Computed values

Compound & Space group & System & Functional & Remark & Initial-state Hf 4f binding-energy shift from the perfect crystal (one atom 2.7 Å from the defect's centre) [eV] & Initial-state Hf 4f binding-energy shift from the perfect crystal (one atom 3.1 Å from the defect's centre) [eV] \\
\hline
monoclinic HfO₂ & P2₁/c & Oᵢ-Zr_Hf, 0 charge state, on the oxygen site with 3 hafnium neighbors between 2.04 and 2.14 Å & r²SCAN & such values missed their lab check, which had only other elements; the frozen core may make Hf's shifts 10 to 20% too large & 0.27 & 0.20 \\